[HSE06+D3(BJ)//r²SCAN+rVV10] a 4-atom Mg cluster on hydroxylated monoclinic HfO2(-111), with 2.3 terminal OH and 2.3 bridging OH per nm², unreacted with the surface (remark: the same calculation in r2SCAN+rVV10 missed its lab check; may include a change of the surface itself): energy of the heaped or upright form relative to the flat-lying form = 0.32 eV
[RPBE] In_2/NH-TiN(111) (full NH layer on the next N sites), unreacted with the surface (remark: the same calculation in r2SCAN+rVV10 missed its lab check; the heaped form may be barely stable, or a saddle; an idealized termination): energy of the heaped or upright form relative to the flat-lying form = 0.37 eV
[r²SCAN+rVV10] 6-atom molybdenum nucleus on the clean IrO₂(110) surface, unreacted with the surface (remark: this method missed its lab check; may include a change of the surface itself; a larger cell may hold a lower, longer shape; rests on an intact structure that is metastable against reacting with the surface; the thin slab distorts): energy of the heaped or upright form relative to the flat-lying form = -0.08 eV
[HSE06+D3(BJ)//r²SCAN+rVV10] Mn_4/β-Si₃N₄(10-10) with surface NH₂ and NH densities of 4.5 and 4.5 nm⁻², respectively, unreacted with the surface (remark: the same calculation in r2SCAN+rVV10 missed its lab check; may include a change of the surface itself; its magnetic state differs between methods; the flat form isn't level): energy of the heaped or upright form relative to the flat-lying form = -0.27 eV